DFT results

When Al3 Co1 Rh2 (No. 123) is calculated with r2SCAN, the density is 7.579 g/cc, the mean NN distance is 2.522 Å, the lattice constant a is 2.944 Å, the length of lattice vector c is 8.738 Å and the average nearest-neighbor distance at the 14-coordinate Rh site is 2.730 Å.
When Cd1 Ge1 Se1 Te1 (No. 156) is calculated with r2SCAN+D3(BJ), the density is 5.494 g/cc, the mean NN distance is 2.679 Å, the lattice constant a is 4.124 Å, the length of lattice vector c is 16.07 Å and the mean first-shell distance at the Ge site is 2.704 Å.
When Ge1 Sn1 Sr4 (No. 166) is calculated with r2SCAN, the density is 3.745 g/cc, the mean NN distance is 3.346 Å, the lattice constant a is 5.543 Å, the length of lattice vector c is 27.09 Å and the mean first-shell distance at the Sr site is 3.598 Å.
We ran HSE06 on zinc-blende InP (F-43m) (-1% biaxial strain in the (110) plane) and found that its density is 4.774 g/cc, its mean NN distance is 2.540 Å, its minimum distance from P to its nearest neighbors is 2.540 Å, its distance from phosphorus to the furthest atom in its first coordination sphere is 2.549 Å and its strain along the (110) plane normal is 0.701 %. Measurements on unstrained InP (F-43m) find a density of 4.784 g/cm³.
When As5 In7 Sb2 (No. 119) is calculated with r2SCAN, the density is 5.554 g/cc, the mean NN distance is 2.685 Å, the lattice constant a is 4.424 Å, the length of lattice vector c is 43.44 Å and the average nearest-neighbor distance at the 4-coordinate In site is 2.703 Å.
We ran rVV10 on Ga4 Ge4 S1 Te3 (No. 6) and found that its density is 4.893 g/cc, its mean NN distance is 2.526 Å, its lattice constant a is 7.049 Å, its unit-cell edge length b is 4.092 Å, its length of lattice vector c is 11.81 Å and its cell angle beta (conventional cell) is 101.2 degrees.
We ran r2SCAN on Co2 Ni1 Pt1 Ru2 (No. 123) and found that its density is 12.36 g/cc, its mean NN distance is 2.540 Å, its lattice constant a is 3.033 Å, its length of lattice vector c is 8.382 Å and its average nearest-neighbor distance at the 8-coordinate Ru site is 2.522 Å.
We ran PBEsol on EuAuGe (P-6m2) and found that its density is 10.75 g/cc, its mean NN distance is 2.801 Å, its lattice constant a is 4.513 Å, its length of lattice vector c is 3.693 Å and its average nearest-neighbor distance at the 12-coordinate Eu site is 3.193 Å.